Relaxed structures from a DFT study of Sn on Hf's site next to Ti on Hf's site in HfO2 (P21/c)

They can include metastable forms, forms that only their symmetry keeps from distorting, and reference structures, such as a clean host or a free molecule. Many lattices were held, and may come from another functional. Learned potentials proposed many of the starting structures, and made any amorphous part.

A supercell with the defect (46 Hf, 96 O, 1 Sn and 1 Ti atoms), relaxed in r2SCAN:
144
Lattice="-4.2489 10.3633 -5.2169 4.2489 10.3633 5.2169 11.0918 -5.1816 -5.2374" pbc="T T T"
Sn 7.793 5.348 -8.871
O 6.241 6.481 -7.976
O 6.676 3.846 -7.723
O 6.654 9.009 -7.73
O 8.502 0.904 -7.056
O 8.585 6.023 -6.993
O 3.391 6.077 -7.048
O 8.486 11.235 -7.038
Hf 5.092 10.139 -6.757
Hf 5.084 4.964 -6.748
Hf 7.317 2.377 -6.322
Hf 7.334 7.544 -6.32
Hf 2.187 7.556 -6.309
O 9.06 3.534 -6.051
O 9.006 -1.691 -6.033
O 3.905 3.473 -6.025
O 9.026 8.644 -6.04
O -1.222 8.681 -5.984
O 3.899 8.66 -6.021
O 10.799 -3.869 -5.416
O 5.753 1.264 -5.351
O 10.842 1.265 -5.353
O 5.741 6.44 -5.362
O 10.82 6.373 -5.396
O 10.859 11.637 -5.352
O 0.619 6.436 -5.335
O 0.618 11.615 -5.339
O 5.744 11.617 -5.347
O 6.228 3.923 -5.117
O 1.11 9.095 -5.088
O 6.234 9.096 -5.125
O 8.074 1.726 -4.454
O 2.949 6.878 -4.434
O 8.046 6.901 -4.426
O -2.208 12.058 -4.427
O 2.939 12.064 -4.428
O 8.062 12.079 -4.432
Hf 9.788 -2.386 -4.162
Hf 9.768 7.982 -4.152
Hf 4.657 2.804 -4.139
Hf 9.789 2.817 -4.14
Hf -0.454 7.992 -4.111
Hf 4.654 7.99 -4.142
Hf -0.478 13.15 -4.123
Hf 4.65 13.167 -4.141
Hf 9.769 13.18 -4.146
Hf 6.888 0.221 -3.711
Hf 11.987 0.216 -3.717
Hf 1.758 5.394 -3.7
Hf 6.871 5.395 -3.705
Hf 11.972 5.392 -3.736
Hf 1.735 10.581 -3.682
Hf 6.877 10.576 -3.715
Hf 11.984 10.584 -3.719
Hf 6.873 15.765 -3.71
O 8.594 -0.88 -3.428
O 3.463 4.288 -3.408
O 8.584 4.299 -3.42
O 3.452 9.464 -3.404
O 8.594 9.482 -3.427
O 3.468 14.666 -3.415
O 8.589 14.665 -3.415
O -1.589 9.49 -3.329
O 10.41 6.516 -2.752
O 5.31 1.331 -2.737
O 10.425 1.335 -2.739
O 0.199 6.526 -2.724
O 5.301 6.511 -2.736
O 0.188 11.701 -2.727
O 5.308 11.693 -2.74
O 10.421 11.706 -2.735
O 5.309 16.879 -2.731
O 5.79 -1.328 -2.497
O 0.664 3.849 -2.506
O 5.786 3.847 -2.501
O 10.906 3.849 -2.508
O 5.792 9.03 -2.511
O 10.908 9.036 -2.51
O 0.672 14.214 -2.499
O 5.79 14.213 -2.505
O 0.626 9.067 -2.445
O 2.509 0.885 -1.832
O 7.635 0.889 -1.833
O 2.502 6.059 -1.811
O 7.622 6.059 -1.821
O 12.719 6.062 -1.84
O 2.518 11.247 -1.817
O 7.628 11.244 -1.83
O 2.511 16.442 -1.816
Hf 4.218 -0.214 -1.526
Hf -0.888 4.968 -1.521
Hf 4.207 4.955 -1.52
Hf 9.334 4.965 -1.534
Ti -0.931 10.102 -1.492
Hf 4.219 10.141 -1.534
Hf 9.337 10.147 -1.535
Hf -0.885 15.333 -1.524
Hf 4.213 15.321 -1.527
Hf 1.309 2.365 -1.104
Hf 6.438 2.37 -1.093
Hf 11.562 2.374 -1.101
Hf 1.313 7.573 -1.086
Hf 6.436 7.552 -1.097
Hf 11.554 7.56 -1.105
Hf 1.293 12.71 -1.109
Hf 6.438 12.734 -1.103
Hf 1.335 17.931 -1.088
O 3.025 3.459 -0.791
O 8.151 3.471 -0.806
O 13.29 3.465 -0.82
O 3.037 8.649 -0.801
O 8.15 8.654 -0.81
O 3.022 13.829 -0.814
O 4.868 6.433 -0.12
O 9.987 6.44 -0.13
O 4.871 11.62 -0.132
O 0.245 3.94 0.108
O 5.347 3.913 0.113
O 10.476 3.923 0.101
O 0.245 9.093 0.119
O 5.356 9.1 0.107
O 10.467 9.109 0.105
O 0.237 14.282 0.113
O 5.351 14.282 0.104
O 0.252 19.529 0.14
O 2.068 6.899 0.804
O 7.191 6.887 0.785
O 12.309 6.893 0.781
O 2.044 12.083 0.787
O 7.201 12.061 0.775
O 2.072 17.276 0.807
Hf 3.784 7.993 1.088
Hf 8.901 7.989 1.078
Hf 3.77 13.171 1.065
Hf 5.999 5.394 1.512
Hf 6.006 10.579 1.507
O 2.602 4.299 1.814
O 2.604 9.495 1.797
O 7.712 9.469 1.813
O 2.602 14.675 1.803
O 4.436 6.514 2.491
O 4.436 11.694 2.462
O 4.918 9.032 2.728
Hf 3.349 10.175 3.69
